| Formula | Space group | Case | Theory | Result |
|---|---|---|---|---|
| Sc3AlC4 | Cm | spin-orbit: if heavy | r2SCAN meta-GGA | logarithmic mean energy of the phonons that couple in r2SCAN, with any correction for spin-orbit coupling 28.7 meV; product of λ and the phonons' mean square energy in r2SCAN, with any correction for spin-orbit coupling 697 meV² |
| Ta2Se | P4/nmm | - | Eliashberg theory (on r²SCAN's linear response, with PBEsol's spin-orbit correction) | logarithmic mean energy of the phonons that couple in r2SCAN, with any correction for spin-orbit coupling 12.0 meV |